DFT results

At the r2SCAN level, the neutral Zr vacancy (V<sub>Zr</sub>) (14-fold site) in rhombohedral Zr<sub>4</sub>RhCu<sub>3</sub> (No. 166) (32-atom cell) shows a mean outward shift of the defect site's first shell of neighbours of -0.049 Å and a largest shift of a host atom of 0.484 Å.
At the HSE06 level, the (010) surface of Zr2CoNi (P21/m) (4.0 Å film) shows a work function of 3.90 eV.
At the HISS level, Sc4Ag2ZnGa (R-3m) shows a calculated band gap of 0.00 eV.
At the BEEF-vdW level, monoclinic HfZrTiSnS<sub>8</sub> (No. 10) shows an energy of mixing from HfZrSn2S8 and HfZrTi2S8 in the P2/m structure of 6.048 meV/atom.
According to r2SCAN+SOC, a Mo dopant on a Si site (Mo<sub>Si</sub>) in tetragonal Hf<sub>3</sub>Si<sub>2</sub> (No. 127) (1 in 12) (remark: doubtful: it includes the strain energy of another functional's geometry) has a substitution energy of 3.48 eV.
At the r2SCAN level, the (010) surface plane of monoclinic Mn<sub>3</sub>ReO<sub>6</sub> (No. 14) (5.2 Å film) (remark: not the ground state; doubtful: the result may have an error that comes from the set-up or the analysis) shows a largest spin moment on one atom of 4.104 μB.
According to r2SCAN+SOC, the (110) surface plane of tetragonal ordered Mg<sub>2.5</sub>Zn<sub>0.5</sub>Ga<sub>2</sub> (No. 123) (4.7 Å film) has a density of states within about 0.2 eV of the Fermi level of 0.327 states/eV per atom.
According to HSE06, monoclinic Mg<sub>7</sub>ReC<sub>12</sub> (No. 12) (close pair) has a calculated widest gap near the Fermi level of 0.248 eV and a calculated gap between filled and empty levels of 0.088 eV.